Simulation summary

With HSE06@PBE, we obtain for ordered Si0.5Ge0.5 (space group P6_3/mmc) a calculated energy band gap of 0.97 eV. Measurements on Si0.5Ge0.5 (alloy, amorphous) find an optical gap of 1.43 eV (film, hydrogenated a-Si,Ge:H, about 50 at.% Ge, magnetron sputtered, Tauc plot).
With PBE, we obtain for the (001) facet of MnS2 (space group Pa-3) (11.0 Å thick film) a total magnetic moment per atom of 0.67 μB per atom.